- monoclinic bismuth scandate (space group #14): r2SCAN per-atom electron population of the occupied O(2p) states 5.0, centre of gravity of the occupied O 2p states with respect to the top of the valence band -2.11 eV
- tetragonal OsRb2CsO4 (space group #119): r2SCAN band-gap shift per unit pressure -14.5 meV/GPa, computed band-gap deformation potential dE_g/d ln V 0.47 eV, computed derivative of the smallest direct gap with respect to ln V 0.47 eV, fractional change in magnetic moment per fractional change in volume 0.12, hydrostatic bulk modulus 32.3 GPa
- orthorhombic MnCaBaS3 (space group #63): r2SCAN T_MFA 218 K, Curie–Weiss θ -304 K, energy width of the spin-wave spectrum 28 meV, maximum magnon velocity v_max 17 km s⁻¹, slowest spin-wave velocity vsw 1.3 km s⁻¹
- cubic InCu6O8Cl (space group #225): r2SCAN electric field gradient (EFG) Vzz at copper nuclei -6.32 ×10²¹ V/m², electric field gradient asymmetry η at the copper nucleus 0.09, abs(CQ) for Cu 33.6 MHz, max. NQR freq. (Cu) 16.8 MHz, electric field gradient (EFG) Vzz at indium nuclei 1.71 ×10²¹ V/m², electric field gradient asymmetry η at the indium nucleus 0.28